DFT results

Calculations on PdPtSe2O6 in P-1 (-3% uniaxial strain along [001]) with DFT-LDA yield a calculated smallest direct gap of 1.057 eV.